First-principles data

Substitutional titanium on the zirconium site in baddeleyite (ZrO$_{2}$) (charge +1, spin 1/2, about C1 symmetry, nucleus: O with 3 Zr at 2.16 to 2.24 Å and 1 Ti at 2.29 Å, 2.85 Å from the atom with the most spin) was studied in HSE06 hybrid DFT (remark: a lower, rearranged state exists), where its isotropic ¹⁷O hyperfine coupling a equals -3.75 MHz, its axial ¹⁷O hyperfine coupling b (A∥ = a + 2b) equals -3.28 MHz, its quadrupole coupling eQVzz/h of ¹⁷O equals -1.60 MHz, its field-gradient asymmetry η equals 0.54, its net spin on the atom (in its Voronoi cell) equals 0.017 electrons and its net s spin on the atom (in its PAW sphere) equals 0.001 electrons.

Within ωB97M-V/SMD//B3LYP-D4, the second intermediate minimum on the reaction path for Si–N bond rupture by H2O with H$_{3}$PO$_{4}$ assistance in the water-solvated SiN_x model cluster Si(NH$_{2}$)F$_{2}$-NH$_{2}$ (3 further explicit waters, etchant at 1 mol/L, associative path; at this point: adduct) is found to have a Si-N Wiberg bond order (bond to the leaving group) of 0.51, an intrinsic atomic orbital charge on the central Si of 1.98 e, an intrinsic atomic orbital charge on the leaving N of -0.78 e and a Si-O Wiberg bond order (new bond) of 0.69.

the gas-phase dissociative electron attachment e⁻ + MoO2Cl(OiPr) → MoOCl(OiPr) + O⁻ was studied in r²SCAN-D4//ωB97X-D3(BJ) (remark: not checked against measurements), where its thermochemical threshold energy at 0 K equals 5.17 eV.

the bimolecular gas-phase addition step N$_{2}$H$_{4}$ + MoOF$_{4}$ → Mo(NH$_{2}$NH)(OH)F$_{4}$ was studied in transition-state theory with Eckart tunneling on r²SCAN-D4//ωB97X-D3(BJ) (remark: not checked against measurements; may be far slower at low pressure), where its log10 of the rate constant in cm³ molecule⁻¹ s⁻¹ (100 °C, high-pressure limit) equals -19.5, its log10 of the rate constant in cm³ molecule⁻¹ s⁻¹ (200 °C, high-pressure limit) equals -18.7, its log10 of the rate constant in cm³ molecule⁻¹ s⁻¹ (300 °C, high-pressure limit) equals -18.1 and its log10 of the rate constant in cm³ molecule⁻¹ s⁻¹ (400 °C, high-pressure limit) equals -17.6.

F adatom on free-standing monolayer h-BN was studied in r²SCAN+rVV10+SOC (remark: such values missed their lab check), where its transition level above valence band (0/-1) equals 1.09 eV and its transition level relative to the vacuum level (0/-1) equals -4.95 eV.

The etch step (*O)3Si(OH) + HF(g) + HF(g) → (*O)2SiF(OH) + *OH + HF(g) (HF breaking the Si-O back bond, with a second HF as the proton's relay) on amorphous SiO$_{2}$ surface bearing 4.1 OH per square nanometre (site with one Si atom initially bonded to four O atoms (1.59, 1.61, 1.64, 1.65 Å), 1.45 nm² surface cell) was studied in ωB97M-V//r²SCAN+rVV10 with a CCSD(T) cluster correction (remark: not checked against measurements; a better way to the gas may need less; one patch of a glass that a learned potential made; one site of one small amorphous model; the surface is metastable, as it has a lower form), where its desorption energy of the gaseous product equals 0.29 eV.

substitutional Ge at the Ti site 1.3 Å below the Al-terminated γ-TiAl(110) surface (Miller indices refer to the four-atom cell) was studied in r²SCAN+rVV10 on rescaled rev-vdW-DF2 geometries (remark: the same calculation in rev-vdW-DF2 missed its lab check on pure metals; the slab may have a lower magnetic state), where its substitution energy (Ge taken from solid Ge, Ti returned to solid Ti) equals -0.11 eV and its segregation energy (from the like site 4.2 Å deep, negative if this site is favored) equals -0.29 eV.

cyclo[CH(SiCl)CHCHCHCH]* → Cp* + SiCl* (* = adsorbed) on Si-terminated tetragonal MoSi$_{2}$(112) was studied in harmonic transition-state theory on rev-vdW-DF2 (remark: this method missed its lab check on barriers; the surface itself rearranges), where its log10 of the forward rate constant in s⁻¹ (200 °C) equals 5.2, its log10 of the forward rate constant in s⁻¹ (300 °C) equals 6.8 and its log10 of the forward rate constant in s⁻¹ (400 °C) equals 7.9.

the aqueous conversion of [Zn(C3H2O4)(OH)(H2O)4]⁻ (octahedral, singlet, ligand bound by 1 carboxyl O) to [Zn(C3H2O4)(OH)(H2O)]⁻ (tetrahedral, singlet, ligand bound by 2 carboxyl O) (balanced by liquid water; ligand, in any protonation state: malonate) was studied in ωB97M-V/SMD//B3LYP-D4 with 12 explicit outer waters and a learned potential's vibrations (remark: not checked against measurements; unsure by about 10 kJ/mol), where its standard Gibbs energy change at 25 °C equals 3.0 kJ/mol.

Within r²SCAN+rVV10//rev-vdW-DF2, the reaction CH3C(O)CHCCH2* → CH3CCHCCH2* + O* on Al/Sc-terminated Al3Sc(111) (remark: the same calculation in rev-vdW-DF2 missed its lab check) is found to have an activation barrier from the adsorbed reactant of 0.65 eV and an energy of the transition state relative to the gas-phase reactant of -2.81 eV.

A C atom (in C5H5; bonded to H and 2 C, and to Co of the surface; one of 5 alike) of reacted MgCp2 (split into C5H5Mg (on Co) and C5H5 (on Co)) on adsorbate-free Co(0001) (1.19 nm⁻² coverage) was studied in RPBE ΔSCF on r²SCAN+rVV10 geometries (remark: not checked against measurements; other products may be lower), where its core-level C 1s binding-energy shift (relative to C bonded to H, 2 C and Mg in gaseous MgCp2, after adding the adsorbate-free surface's work function) equals -1.10 eV.

Within rev-vdW-DF2, the atomic F adsorbate on the Ru(0001) slab (1.7 × 10¹⁴ F atoms/cm², lowest-energy position) (remark: this method missed its lab check on pure metals) is found to have an adsorption energy (F taken from gaseous HF minus ½ H2, negative if exothermic) of -0.44 eV.

one Ca atom on free-standing pristine monolayer 1T-HfSe2 (where it lands, in a periodic sheet of 48 atoms) was studied in r²SCAN+rVV10 (remark: the spin state depends on the k-mesh), where its highest filled level relative to the vacuum (on the atom's side) equals -3.98 eV and its lowest empty level relative to the vacuum (on the atom's side) equals -3.90 eV.

An H atom (neighbours In at 1.84 Å (which has 4 O), In at 1.91 Å (5 O); nearest O at 2.52 and 2.77 Å) at an O vacancy holding one H (charge 0; as H on metal; the missing O was bonded to 2 In, 1 Ga and 1 Zn; nearest metals In at 2.0 Å, In at 2.0 Å, In at 2.6 Å, In at 3.3 Å and Ga at 3.5 Å) in amorphous In-Ga-Zn oxide (In:Ga:Zn = 5:1:3) was studied in r2SCAN meta-GGA (remark: a learned potential made the glass; the structure isn't a minimum in HSE06; it may ionize in a larger cell; this form is never the stable one in HSE06), where its net s spin on the atom (in its PAW sphere) equals 0.008 electrons.

Within PW6B95-D3(BJ)//ωB97X-D3(BJ), the reaction Rh(CH$_{2}$CHCH$_{2}$)(CO)$_{2}$(g) + Si$_{2}$H$_{6}$(g) → Rh(SiH$_{3}$)(CO)$_{2}$(g) + SiH$_{3}$CH$_{2}$CHCH$_{2}$(g) (remark: not checked against measurements) is found to have a reaction enthalpy at 298 K of 56.6 kJ/mol.

Within HSE06 on r²SCAN+rVV10 geometries, the 180° (010) wall between ferroelectric domains of Pca21 orthorhombic Hf$_{0.5}$Zr$_{0.5}$O$_{2}$ (with the tetragonal pattern kept and the polar layers in register, cations ordered in planes that alternate along c, at -1% biaxial strain across the polar axis) (remark: not checked against measurements) is found to have a calculated band gap (of a single domain, on the supercell's k-mesh) of 5.64 eV, a calculated band gap (with the walls, on the supercell's k-mesh) of 5.55 eV, a valence band edge relative to a single domain's of 0.12 eV and a conduction band edge relative to a single domain's of 0.02 eV.

Within ωB97M-V without VV10//ωB97X-D3(BJ), gaseous Rh(acac)3 (name: tris(acetylacetonato)rhodium) (remark: not checked against measurements) is found to have a mean static electronic polarizability of 37.6 Å³.

Within r²SCAN with half a core hole, an O atom (neighbours Ga at 1.83 Å (which has 4 O), Zn at 2.07 Å (4 O), In at 2.19 Å (5 O), In at 2.40 Å (6 O)) in InGaZnO$_{4}$ quenched into the amorphous state at 270 K ps⁻¹ (defect-free melt-quenched model 2, after rearrangement to a lower-energy configuration, 1 eV broadening, energies calibrated against the measured peak of ZnO) (remark: not checked against measurements; a learned potential made the glass) is found to have a peak cross-section of the O K-edge absorption (1st of 3 peaks) of 1.09 Mb, a peak cross-section of the O K-edge absorption (2nd of 3 peaks) of 1.01 Mb and a peak cross-section of the O K-edge absorption (3rd of 3 peaks) of 1.00 Mb.

N$_{2}$O on unpassivated, bare W(110) (molecularly adsorbed at 0.88 per nm²) was studied in r²SCAN+rVV10 (remark: at best metastable, as a reacted form is lower in r2SCAN+rVV10), where its deformation energy of the surface equals 0.41 eV, its deformation energy of the adsorbate equals 5.54 eV, its interaction energy of the deformed adsorbate and surface equals -8.95 eV, its nonlocal dispersion term of the adsorption energy equals -0.31 eV, its zero-point energy change on adsorption equals -0.03 eV and its highest harmonic wavenumber of the adsorbate equals 912 cm-1.

Within transition-state theory on rev-vdW-DF2//r²SCAN+rVV10 (no better than guessing on published processes), the initial uptake of (cyclopentadienyl)tris(dimethylamido)hafnium after the inhibitor butanoic acid (100 Pa; a layer with a one-molecule gap in each cell wherever it stays) on clean Ru(0001) vs. amorphous HfO$_{2}$ with 6.7 OH/nm² (precursor pressure at the surface 10 Pa) (remark: this method missed its lab check on sticking probabilities; first steps on ideal surfaces, not a film's selectivity; one patch of a glass that a learned potential made; this approach missed its lab check on selectivity; uptake on HfO2 is rough; uptake on Ru(0001) may be too low) is found to have a log10 of the uptake rate on Ru(0001) over that on HfO2 (150 °C) of -46.1.

Within LAK on r²SCAN geometries, a Zn atom (bonded to 4 O at 1.94 to 2.06 Å) in amorphous oxide with a metal composition of In:Ga:Zn = 1:3:6 (sample 1, generated by quenching, no defect introduced) (remark: such values missed their lab check; a learned potential made the glass) is found to have a quadrupole coupling C_Q of ⁶⁷Zn of -19.0 MHz.

NiAl (space group Pm$\bar{3}$m) (stretched along [111] with all other stress components relaxed to a constant 2 GPa hydrostatic tension, stress and strain in excess of their hydrostatic values) was studied in r2SCAN meta-GGA, where its true tensile stress (at 1% tensile strain) equals 2.91 GPa, its true tensile stress (at 2.5% tensile strain) equals 6.83 GPa, its true tensile stress (at 5% tensile strain) equals 12.3 GPa, its true tensile stress (at 7.5% tensile strain) equals 16.5 GPa and its true tensile stress (at 10% tensile strain) equals 19.6 GPa.

gaseous AlMe3(NH3) (name: amminetrimethylaluminium) was studied in ωB97M-V without VV10//ωB97X-D3(BJ) (remark: not checked against measurements), where its mean static electronic polarizability equals 11.8 Å³.

subsurface interstitial H under the Pt(111) surface (2.1 H atoms/nm², most stable site 2.15 to 4.3 Å deep) was studied in r²SCAN+rVV10 on rescaled rev-vdW-DF2 geometries (remark: the same calculation in rev-vdW-DF2 missed its lab check on pure metals), where its absorption energy (H taken from gaseous ½ H2, negative if exothermic) equals 0.60 eV and its energy relative to H on the surface equals 1.21 eV.